formula; space group; case; functional; result
BaMnGa2Ge (barium manganese gallium germanide); #10; In on the Ga site, site fraction 1/12; PBEsol; electronic density of states near the Fermi level (within about 0.4 eV) 0.386 states/eV per atom
O9PbSi4; #188; -; PBEsol; calculated band gap 3.28 eV